Computed values

reaction Ti(NH2)CpCl3* → Ti(HCl)Cp(NH)Cl2* on N/Ti-terminated TiN(100) by harmonic transition-state theory on r2SCAN+rVV10//rev-vdW-DF2 (remark: the same calculation in rev-vdW-DF2 missed its lab check on barriers; no saddle, and the path may rise further; a reactant or product has no intact minimum) -> log10 of the forward rate constant in s⁻¹ (200 °C) -13.3, log10 of the forward rate constant in s⁻¹ (300 °C) -8.5, log10 of the forward rate constant in s⁻¹ (400 °C) -5.1
(CH3)3CNH* dissociation to (CH3)3CN* and H* on the Mo/N termination of β-Mo2N(001) by harmonic transition-state theory on rev-vdW-DF2 (remark: this method missed its lab check on barriers) -> log10 of the forward rate constant in s⁻¹ (200 °C) 5.2, log10 of the forward rate constant in s⁻¹ (300 °C) 6.7, log10 of the forward rate constant in s⁻¹ (400 °C) 7.7, log10 of the backward rate constant in s⁻¹ (300 °C, per site at unit coverages) 1.3